First-principles data

C16H8F8I4S2 (space group P-1, No. 2) by r²SCAN+rVV10 shifted to the HSE06 gap -> direct absorption edge (α = 1 μm⁻¹) 4.23 eV, calculated absorption onset relative to the band gap 0.10 eV, direct absorption edge (α = 10 μm⁻¹) 4.39 eV, α_dir(589 nm) 0.00 per μm, limiting efficiency of a 0.5-micrometre-thick solar cell based on the direct absorption spectrum 0.0 %
europium(II) bromide (space group P4/n, No. 85) by r²SCAN+rVV10 shifted to the HSE06 gap -> direct absorption edge (α = 1 μm⁻¹) 3.51 eV, calculated absorption onset relative to the band gap 0.18 eV, direct absorption edge (α = 10 μm⁻¹) 4.06 eV, α_dir(589 nm) 0.00 per μm, limiting efficiency of a 0.5-micrometre-thick solar cell based on the direct absorption spectrum 1.4 %
RbTb(SeO4)2 (space group P-3, No. 147) by r²SCAN shifted to the HSE06 gap (remark: 4f levels left out) -> direct absorption edge (α = 1 μm⁻¹) 6.69 eV, calculated absorption onset relative to the band gap 0.53 eV, direct absorption edge (α = 10 μm⁻¹) 7.19 eV, α_dir(589 nm) 0.00 per μm, limiting efficiency of a 0.5-micrometre-thick solar cell based on the direct absorption spectrum 0.0 %
LaIn(AsO4)2 (space group I-4) by r²SCAN shifted to the HSE06 gap -> direct absorption edge (α = 1 μm⁻¹) 3.88 eV, calculated absorption onset relative to the band gap 0.12 eV, direct absorption edge (α = 10 μm⁻¹) 5.25 eV, α_dir(589 nm) 0.00 per μm, limiting efficiency of a 0.5-micrometre-thick solar cell based on the direct absorption spectrum 0.2 %
Ca6AsN2Br3 (space group C2/m) by r²SCAN shifted to the HSE06 gap -> direct absorption edge (α = 1 μm⁻¹) 3.08 eV, calculated absorption onset relative to the band gap 0.18 eV, direct absorption edge (α = 10 μm⁻¹) 3.34 eV, α_dir(589 nm) 0.00 per μm, limiting efficiency of a 0.5-micrometre-thick solar cell based on the direct absorption spectrum 4.0 %
C15H22N2 (space group P21) by r²SCAN+rVV10 shifted to the HSE06 gap -> direct absorption edge (α = 1 μm⁻¹) 3.66 eV, calculated absorption onset relative to the band gap 0.02 eV, direct absorption edge (α = 10 μm⁻¹) 3.74 eV, α_dir(589 nm) 0.00 per μm, limiting efficiency of a 0.5-micrometre-thick solar cell based on the direct absorption spectrum 0.6 %
magnesium cobalt pyrophosphate (space group P2_1/c, No. 14) by r²SCAN+U shifted to the HSE06 gap -> direct absorption edge (α = 1 μm⁻¹) 5.02 eV, calculated absorption onset relative to the band gap 0.10 eV, direct absorption edge (α = 10 μm⁻¹) 7.15 eV, α_dir(589 nm) 0.00 per μm, limiting efficiency of a 0.5-micrometre-thick solar cell based on the direct absorption spectrum 0.0 %
Ba3O2S (space group P-3m1, No. 164) by r²SCAN shifted to the HSE06 gap -> direct absorption edge (α = 1 μm⁻¹) 3.15 eV, calculated absorption onset relative to the band gap 0.18 eV, direct absorption edge (α = 10 μm⁻¹) 3.84 eV, α_dir(589 nm) 0.00 per μm, limiting efficiency of a 0.5-micrometre-thick solar cell based on the direct absorption spectrum 2.9 %